Computed values

crystal & symmetry & system & functional & bulk CBM minus lowest unoccupied surface-state energy [eV] & half the trace of the surface stress tensor (tensile positive) [N/m] \\
\hline
Mg(OH)F & Pnma & (001) surface, ending in H over half a plane of F, O and 2 Mg & r2SCAN & 0.36 & 0.1 \\
Cu2SiSe2S & Cmc21 & (310) surface, ending in Se (out of SiSe2S) over Cu, SiSeS (out of SiSe2S) and Cu & r2SCAN & 0.11 & 0.3 \\